DFT results

| Crystal | Symmetry | Case | Method | Result |
|---|---|---|---|---|
| SrZn4Ge3 | P4/mmm, No. 123 | - | MACE-MPA-0 (machine-learned potential) | volume per atom 19.9 Å^3/atom |
| ordered Cr2Al0.5Ga0.5 | P4/nmm, No. 129 | - | PET-OMat-S (machine-learned potential) | stiffness matrix element C44 93.04 GPa; Poisson's ratio (Voigt–Reuss–Hill average) 0.166; longitudinal sound speed in the polycrystalline material 5.841 km s⁻¹; transverse wave speed c_T in a polycrystalline solid 3.697 km s⁻¹; Debye temperature from elastic constants 519.4 K |
| In3Ga3N5As | P3m1, No. 156 | - | SevenNet-0 (machine-learned potential) | volume per atom 15.8 Å^3/atom |
| Mn2Fe2PdNi3 | C2/m, No. 12 | - | SOGGA | magnetic moment per atom 0.00 μ_B/atom |
| Ag4NiIn3 | P2/m | +3% biaxial strain in the (100) plane, other dimensions held | r²SCAN | avg. NN distance r_NN 2.811 Å; shortest center-to-vertex distance in the Ag coordination polyhedron 2.921 Å; distance from Ag to its farthest first-shell neighbor 3.925 Å |
| Zr3NbGa2C2 | P-3m1, No. 164 | P-3m1 order with 17% unlike pairs | MACE-MPA-0 (machine-learned potential) | heat of formation -0.71 eV per atom |
| Ga2InPAs2 | P3m1 | +1.5% biaxial strain in the (0001) plane | PET-OMAD-S (machine-learned potential) | energy relative to the unstrained structure 4.413 meV atom⁻¹; average in-plane stress (σ_xx + σ_yy)/2 (tensile > 0) 1.949 GPa |
| ZrFe2Sn | Fm-3m, No. 225 | on the lattice of ZrRu2Sn | MS-B86bl | DOS near E_F (about ±0.2 eV) 1.655 states/eV per atom; average band velocity magnitude at E_F 1.472 10⁵ m/s; spin polarization ratio near the Fermi energy -74.43 %; largest local spin magnetic moment μ_spin 2.370 μB |